Simulation summary

When the (110) facet of Ca-Mg compound Ca4Mg [P-42_1c] (slab thickness = 19.9 Å) is calculated with DFT (r2SCAN), the average DOS within approximately ±0.2 eV of the Fermi level is 1.054 states/eV per atom. When a neutral Pt vacancy (5-fold site) in CaPt2ZnSi [P4/nmm] (30-atom cell) is calculated with optB88-vdW, the average DOS within approximately ±0.4 eV of the Fermi level is 0.488 states/eV per atom. We ran DFT-PBEsol on the (110) facet of La-Ru-Pd compound La2RuPd [Fm-3m] (slab thickness = 10.1 Å) and found that its average DOS within approximately ±0.2 eV of the Fermi level is 0.659 states/eV per atom. When the copper cobalt bromide Cu2CoBr4 [I-42m] is calculated with r2SCAN+rVV10, the largest local spin magnetic moment μ_spin is 2.463 μB. We ran WC on the (10-10) facet of Sr-Au-In compound SrAu2In [P6_3/mmc] (slab thickness = 12.4 Å) and found that its average DOS within approximately ±0.2 eV of the Fermi level is 0.488 states/eV per atom. We ran mBEEF on a Pb-on-Si substitution in palladium silicide Pd5Si [Cmcm] (1 out of 6) and found that its average DOS within approximately ±0.4 eV of the Fermi level is 0.683 states/eV per atom. We ran DFT-PBEsol on a neutral O vacancy in a sheet of ScOBr (supercell size: 24 atoms) and found that its electron affinity χ is 4.1 eV. When a 2D form of tin molybdenum selenide SnMoSe4 [Cm] (thickness of 4 layers) is calculated with mBEEF, the average DOS within approximately ±0.2 eV of the Fermi level is 0.404 states/eV per atom.